Computed values

hexagonal AuMgP in No. 194 by DFT (LDA) => cell volume per atom 17.7 Å³ per atom
tetragonal CFe2NiZn in No. 123 by PBEsol+DMFT => maximum long-time d-shell magnetic moment in the paramagnetic phase 1.124 Bohr magnetons, maximum equal-time d-shell moment 1.975 Bohr magnetons, mass enhancement m*/m 2.769
TiCoNi2 in P4/mmm by LAK (remark: doubtful) => near-Fermi-level density of states (DOS, window half-width ≈ 0.2 eV) 0.385 states/eV per atom, average Fermi velocity 2.197 10⁵ m/s, spin polarisation in the vicinity of the Fermi level -84.27 %, largest local magnetic moment (spin contribution) 1.183 Bohr magnetons
rhombohedral BIn4PSb4 in No. 160 by PET-OMat-S (machine-learned potential) => cell volume per atom 31.5 Å³ per atom